InAlPSb(112̄0) surface [R3m] (thickness t = 10.7 Å) was studied in revTPSS (remark: doubtful: it includes the strain energy of another functional's geometry), where its surface energy equals 0.55 J/m².

Within BLYP, hexagonal chromium disilicide(0001) surface (thickness t = 8.5 Å) (remark: doubtful) is found to have a work function of 3.86 eV. Measurements on CrSi2 (P6222) find a work function of 3.78 eV.

Within SevenNet-l3i5 (machine-learned potential), Be₂ZnCdSe₃Te [Pmm2] is found to have an energy of formation of -0.61 eV per atom.

Within DFT-PBEsol, Ni₂SeS(112̄0) surface [P6̄m2] (thickness t = 7.1 Å) is found to have a density of states within about 0.2 eV of the Fermi level of 1.055 states/eV per atom.

Al₇Mo [Pm3̄] was studied in DFT-PBEsol, where its density of states within about 0.4 eV of the Fermi level equals 0.304 states/eV per atom.

thortveitite-type yttrium disilicate(110) surface (thickness t = 10.8 Å) was studied in vdW-DF-cx, where its electron affinity equals 1.87 eV.

Within r²SCAN+rVV10, a nanosheet of In₂TeSe [Cm] (1-layer slab) (remark: doubtful) is found to have an electron affinity of 4.13 eV.

A sheet of AlFeP2S6 was studied in RPBE, where its theoretical band gap equals 0.31 eV.

greenockite (cadmium sulfide) was studied in DFT (LDA), where its theoretical widest gap near the Fermi level equals 0.919 eV and its theoretical gap between filled and empty levels equals 0.919 eV. Experimentally, it has a band gap of 2.42 eV (bulk).

thorite (thorium silicate) was studied in DFT-PBEsol, where its energy of formation equals -3.42 eV per atom. As measured, it has a formation enthalpy of -2117.5 kJ/mol (thorite, 298.15 K).

Within DFT-r2SCAN, MgZnSe₂(112̄0) surface [R3m] (thickness t = 6.1 Å) (remark: doubtful: it includes the strain energy of another functional's geometry) is found to have a surface energy of 0.49 J/m².

Pt₂GeSi [P2₁/m] was studied in DFT-PBEsol, where its shortest distance between two atoms equals 2.403 Å.

Within SevenNet-l3i5 (machine-learned potential), PdAu₇ [Fm3̄m] is found to have a shear modulus (Hill average) of 19.53 GPa, a Young's modulus (Hill average) of 56.16 GPa, an elastic constant C11 of 169.7 GPa, an elastic constant C12 of 141.2 GPa, an elastic constant C44 of 24.15 GPa and a highest zone-centre vibration of the computed cell of 138.1 cm⁻¹.

Within PET-MAD-S 1.6 (machine-learned potential), InGaAlBSb₄(010) surface [Cm] (thickness t = 4.3 Å) is found to have a surface energy of 0.39 J/m².

Within PBE+D3(BJ), Ga2Te2S [Cc] is found to have a volume of 28.4 Å³ per atom.

Within rev-vdW-DF2, a nanosheet of Ge₂BiSb₃Te₈ [Cm] (1-layer slab) (remark: doubtful) is found to have an ionization potential of 4.73 eV.